SevenNet-0 (machine-learned potential) run on tetragonal VCoGe₂ (P4/nmm, no. 129) (remark: doubtful: it relaxed to a cell whose proportions differ from the given one's by over 8%) finished: bulk modulus = 135 GPa
HSE06 run on orthorhombic Ru₂BC₃ (Fmm2, no. 42) finished: bulk modulus = 282 GPa
SevenNet-l3i5 (machine-learned potential) run on rhombohedral ErAlH₆ (R3̄m, no. 166) finished: bulk modulus = 70 GPa
PBEsol run on tetragonal TiCoIrAl (P4₂22, no. 93), at the lattice parameters of TiCoNiAl finished: bulk modulus = 287 GPa
SevenNet-l3i5+D3(BJ) (machine-learned potential) run on monoclinic Rb₂LaInO₄ (P2/m, no. 10) finished: bulk modulus = 76 GPa
MACE-MPA-0 (machine-learned potential) run on LaAsO3 (R3m) finished: bulk modulus = 48 GPa
HISS run on orthorhombic BaGa₂Se₂Te₂ (Cccm, no. 66) finished: bulk modulus = 27 GPa
PET-MAD-S 1.6 (machine-learned potential) run on orthorhombic Mg₅Pt₃ (Cmmm, no. 65) finished: bulk modulus = 88 GPa
bond-order (force field) run on monoclinic ordered Cd₀.₆Zn₀.₄Te (Cm, no. 8) finished: bulk modulus = 43 GPa
MACE-MPA-0 (machine-learned potential) run on Hg3ZnTe4 (Pc) finished: bulk modulus = 36 GPa
PBEsol run on Li2CaMgCl6 (R3) finished: bulk modulus = 33 GPa
GFN1-xTB (tight binding) run on trigonal ordered GaP₀.₅As₀.₂₅Sb₀.₂₅ (P3m1, no. 156) finished: bulk modulus = 62 GPa
PBEsol run on cubic TaCu (Pm3̄m, no. 221) finished: bulk modulus = 205 GPa
PBEsol run on ZnWO4 (P2/c) finished: bulk modulus = 159 GPa; vs measured: bulk modulus = 145 GPa (wolframite)
r²SCAN+rVV10 run on SnReS4 (P3m1) finished: bulk modulus = 49 GPa
PET-OMat-S (machine-learned potential) run on triclinic MgAg₂SiTe₃S (P1, no. 1) finished: bulk modulus = 38 GPa